Computed values

| Crystal | Case | Functional | Remark | Result |
|---|---|---|---|---|
| freestanding (110)-oriented rutile TiO$_2$ (P42/mnm) film 6 cation layers thick | 2×1 cell, bare, 1 Ta on Ti sites and 1 N on O sites per 38 Å² cell, dopants in the middle layers | r2SCAN on r2SCAN+rVV10 geometries | not checked against measurements | solution energy (taking up monoclinic TaON and giving off rutile TiO2) 0.622 eV per Ta; abs. change in face-to-face E$_{vac}$ offset (doped vs. undoped) 0.13 eV |
| substrate-free ZrO$_2$ film 6 cation layers thick, cut parallel to the (001) plane of the monoclinic P21/c crystal | 2×1 cell, bare, Ta–N codoped (1 Ta for Zr, 1 N for O) per 54 Å² cell, dopants in the second cation layer | PBEsol on r2SCAN+rVV10 geometries | not checked against measurements | E$_{sol}$ (monoclinic TaON consumed, monoclinic ZrO$_2$ released) 0.464 eV per Ta; E$_{vac}$ offset change vs. undoped film (dopant-side face − far face) 0.24 eV |